2H-AlN, Sr_Al, spin state with total moment 2 μB for defect charge +1 and 1 μB for defect charge 0 by HISS (remark: from an extrapolated curve; such barriers missed their lab check, and real ones can be far lower) → classical barrier for hole capture at charge state 0 (configuration-coordinate diagram) 0.02 eV
Ga2O3 with an amorphous structure, Ga atom (neighbours O at 1.85, 1.87, 1.90 and 1.95 Å; nearest metal Ga at 2.85 Å; 2.15 Å from the defect) at an O vacancy (charge +2; the missing O was bonded to 3 Ga; nearest metals Ga at 2.1 Å, Ga at 2.1 Å, Ga at 2.2 Å, Ga at 3.1 Å and Ga at 3.1 Å) by r2SCAN ΔSCF (remark: not checked against measurements; a learned potential made the glass; without the cell's charged background, about 0.2 eV higher per unit of positive charge) → core-electron binding energy shift ΔCEBE of Ga 2p from the Ga mean in the defect-free film 0.70 eV